DFT results

r²SCAN gives Cr₂WO₆ (#162) a formation energy per atom of -2.4 eV atom⁻¹. r²SCAN gives the inverse spinel NiGa₂O₄(001) surface (#74) a VBM depth below vacuum of 7.7 eV. r²SCAN predicts that the Nb₄VS₄(120) surface (#87) (remark: perhaps lowered by a distortion) has a surface energy γ of 0.9 J/m². HSE06+D3 predicts that Sb₂TeSe₂ (#62) has a total magnetic moment per atom of 0.0 μB per atom. r²SCAN predicts that ScZr₃C₂ (#166) has a crystallographic density Dx of 5.44 g cm⁻³, a formation energy with respect to competing phases of 53 meV/atom, a cohesive energy Ec of 6.74 eV atom⁻¹ and a density of states at the Fermi level of 0.43 per eV per atom. r²SCAN gives ordered In₀.₅Ga₀.₅N (#115) a formation energy per atom of -0.3 eV atom⁻¹. r2SCAN+rVV10 gives TlNbO₃ (#99) a formation energy per atom of -2.3 eV atom⁻¹. G0W0@r2SCAN predicts that Cs4Na3CaSbTe3 (P4/nmm) has a calculated Eg^G₀W₀ of 2.94 eV.